Simulation summary

At the PBEsol level, triclinic CuFePt<sub>2</sub>F<sub>12</sub> (P-1) (-1.5% uniaxial strain along [100]) shows a maximum local spin moment of 3.885 μ_B, a strain energy of 0.619 meV atom⁻¹ and a σ<sub>uniaxial</sub> (tensile > 0) of -0.459 GPa.